According to r2SCAN, hexagonal intermetallic Ti2MoFe6 in P-62m has an E_form of -0.08 eV/atom.
At the r2SCAN level, hexagonal intermetallic Fe3GaSn2 in P6/mmm shows an E_form of 0.00 eV/atom.
At the r2SCAN level, In2GeO2 in P2/m shows an E_form of -1.22 eV/atom.
According to r2SCAN+U+rVV10, orthorhombic CrSi4O11 in Pmc21 has an E_form of -2.63 eV/atom.
According to r2SCAN, monoclinic iron cobalt boride Fe2Co2B in Pm has an E_form of -0.22 eV/atom.
According to BEEF-vdW, tetragonal lanthanum tin telluride La2Sn2Te in I4/mmm has an E_form of -1.01 eV/atom.
At the r2SCAN+U level, monoclinic copper iron indium oxide CuFeInO4 in P21/m shows an E_form of -1.50 eV/atom.
At the r2SCAN level, triclinic indium tungsten oxide In2WO3 in P-1 shows an E_form of -1.52 eV/atom.
At the r2SCAN+rVV10 level, orthorhombic Mg5CBi2 in Pnma shows an E_form of -0.12 eV/atom.
According to r2SCAN+rVV10, monoclinic thallium cadmium telluride Tl2Cd3Te4 in Pm (nonmagnetic calculation) has an E_form of -0.43 eV/atom.
Experimentally, MoBr3 (phase not stated) has a formation enthalpy of -283.7 kJ/mol, or -0.7351 eV/atom (298.15 K, equilibrium measurements). According to r2SCAN+U+rVV10, MoBr3 in P63/mcm has an E_form of -0.86 eV/atom.
According to r2SCAN, monoclinic nickel scandium fluoride NiScF7 in P21 has an E_form of -2.78 eV/atom.
According to r2SCAN, orthorhombic yttrium silver scandium oxide YAg2ScO4 in Pnnm has an E_form of -2.47 eV/atom.
At the r2SCAN level, BaSnRuO5 in Pbam shows an E_form of -1.84 eV/atom.
At the r2SCAN level, SiPN3 in Cc shows an E_form of -0.81 eV/atom.
At the r2SCAN level, tetragonal barium samarium magnesium nitride Ba2SmMgN3 in P4/mmm shows an E_form of -0.67 eV/atom.
According to r2SCAN+rVV10, rhombohedral yttrium titanium antimonide Y4TiSb5 in R-3m has an E_form of -1.21 eV/atom.
According to r2SCAN, BaY3Si2 in Pbcm has an E_form of -0.62 eV/atom.
At the r2SCAN level, orthorhombic indium tantalum nitride InTaN in Pmm2 shows an E_form of -0.85 eV/atom.
At the r2SCAN+rVV10 level, monoclinic iridium tungsten telluride Ir2WTe6 in P21/m shows an E_form of -0.17 eV/atom.
At the r2SCAN+rVV10 level, rhombohedral bismuth iridium vanadium telluride Bi2IrVTe6 in R-3m shows an E_form of -0.29 eV/atom.
According to r2SCAN+rVV10, triclinic zirconium selenide Zr3Se5 in P-1 (nonmagnetic calculation) has an E_form of -1.60 eV/atom.
At the r2SCAN+rVV10 level, hexagonal platinum telluride PtTe in P63/mmc shows an E_form of -0.18 eV/atom.
According to r2SCAN+U, La2NiInO6 in Pmc21 has an E_form of -2.65 eV/atom.